We ran r²SCAN+rVV10 on RhSr4 (Cmce) and found that its R(450 nm) is 47 %, its R(550 nm) is 51 %, its R(633 nm) is 55 % and its R(650 nm) is 56 %. When SnKP (R3m) is calculated with r²SCAN+rVV10, the effective mass of holes in the a–b plane is 3.4 m₀ and the hole eff. mass (c direction) is 0.19 m₀.